compound  symmetry  method  remark  E_form [eV per atom]
tetragonal TiNbRu6 intermetallic  P4/mmm, #123  LDA  doubtful: it includes the strain energy of another functional's geometry  -0.15
trigonal HfV2C2N  P3m1, #156  r²SCAN  -  -0.96
KIrS2  R-3m  TPSS  doubtful: it includes the strain energy of another functional's geometry  -0.37
tetragonal gold mercury tin telluride (Au2HgSnTe4)  I-42m, #121  TPSS  doubtful: it includes the strain energy of another functional's geometry  -0.04
Y2AlGaO4S2  I4mm  r²SCAN  -  -2.83
cubic PdGa7 intermetallic  Fm-3m, #225  PBEsol  -  -0.09
orthorhombic ordered Ta1.5Nb0.5W3Ni  Immm, #71  rVV10  doubtful: it includes the strain energy of another functional's geometry  0.09
monoclinic Ra3Sr2CaSe3Te3  Cm, #8  PET-MAD-S 1.6 (machine-learned potential)  -  -2.08